| Formula | Space group | Case | Theory | Result | expt. |
|---|---|---|---|---|---|
| gallium monoarsenide | - | - | an optimally tuned hybrid with spin-orbit coupling | computed band gap 1.4 eV | band gap = 1.43 eV (zincblende) |
| Rh3Sn4 | Pnma, #62 | (100)-oriented surface | DFT-r2SCAN | surface energy 0.8 J/m2 | - |
| Ag2CdSe2SiTe2 | C2, #5 | nickel at an interstitial site | the study of a defect (r2SCAN+rVV10, against HSE06's band edges) | defect's formation energy in mid-gap, under the growth that favours it 1.60 eV; interstitial's formation energy in mid-gap, from its element 1.01 eV | - |
| BiAsSe3 | R3m | - | optB86b-vdW | energy of formation -0.2 eV/atom | - |